4H-SiC (P63mc), Al on Si's site next to Be on Si's site, 4H polytype, charge -1, spin 1, on the hexagonal site of Si and the hexagonal site of Si, about C1 symmetry, nucleus: C with 3 Si at 1.86 to 1.88 Å and 1 Be at 1.90 Å, 3.2 Å from the atom with the most spin
functional: HSE06 hybrid DFT
remark: the ground state is unsure
smallest-magnitude principal value of the ¹³C hyperfine tensor: 13.4 MHz
A(¹³C) principal value (second largest in magnitude): 16.8 MHz
principal ¹³C hyperfine coupling constant of largest magnitude: 48.6 MHz
core contribution to A<sub>iso</sub>(¹³C): -14.4 MHz

cubic diamond (carbon), complex formed by the vacancy and substitutional silicon, charge +1, spin 1/2, about C2h symmetry, nucleus: C with 3 C at 1.51 to 1.53 Å and 1 Si at 2.00 Å, 2.7 Å from the atom with the most spin, mean of 4 alike
functional: HSE06 hybrid DFT
smallest-magnitude principal value of the ¹³C hyperfine tensor: 15.0 MHz
A(¹³C) principal value (second largest in magnitude): 15.3 MHz
principal ¹³C hyperfine coupling constant of largest magnitude: 40.5 MHz
core contribution to A<sub>iso</sub>(¹³C): -9.33 MHz